Formula  Symmetry  System  Method  Remark  Surface energy per unit area [J m⁻²]
Sr2Cu2ThS5  C2/m, no. 12  (100) slab  r2SCAN meta-GGA  -  0.51
PdGe32Si31  P-43m, no. 215  (111) slab  r2SCAN meta-GGA  -  1.38
Ga2GeSe  I-42d, no. 122  (211) slab  r2SCAN+rVV10  -  0.81
Ta4GaC3  P63/mmc, no. 194  (10-11) slab  r2SCAN meta-GGA  -  2.42
RbAgSe4  P212121, no. 19  (014) slab  r2SCAN+rVV10  -  0.31
ZrCoSn  P-62m  (30-32) surface  r2SCAN meta-GGA  -  1.58
Sc3S2  R-3m  (01-18) surface  r2SCAN+rVV10  -  1.14
Ag2Ga2TeSe3  C2, no. 5  (001) slab  r2SCAN meta-GGA  -  0.32
ZrTiSb  I4/mmm, no. 139  (110) slab  r2SCAN meta-GGA  -  1.32
Ta4NiB  P4/mcc  (201) surface, no spin  r2SCAN meta-GGA  -  3.17
In31IrTe16Se32  Cm, no. 8  (110) slab  r2SCAN+rVV10  -  0.49
LaHSiO3  P-62c, no. 190  (11-22) slab  r2SCAN meta-GGA  -  1.06
Ti3PdZn2  P4mm, no. 99  (001) slab  r2SCAN meta-GGA  -  1.82
La2IrCu3  R-3m, no. 166  (02-21) slab  r2SCAN meta-GGA  -  0.92
Rb2Pb2O3  I213, no. 199  (110) slab  r2SCAN+rVV10  may be polar  0.58
Sr3NiPtO6  R-3c  (11-23) surface  r2SCAN meta-GGA  perhaps lowered by a distortion  1.21
SrMg3Zn12S16  I-43m, no. 217  (100) slab  r2SCAN meta-GGA  -  0.97
CaCoOTe  P63mc, no. 186  (11-20) slab  r2SCAN+U  -  0.47
LaIn15Sb16  Cm, no. 8  (001) slab  r2SCAN+rVV10  -  0.47
Ta2NiGe  P21/m, no. 11  (11-2) slab, no spin  r2SCAN meta-GGA  -  2.00
Sc5ZrC4  C2/m, no. 12  (401) slab  r2SCAN meta-GGA  -  1.47
Ho2HgO4  C2/m, no. 12  (201) slab  r2SCAN meta-GGA  -  0.74
LaSb3Se6  P21/m  (10-1) surface  r2SCAN meta-GGA  -  0.13
Ca2V3O8  C2/m, no. 12  (31-1) slab  r2SCAN+rVV10  -  0.81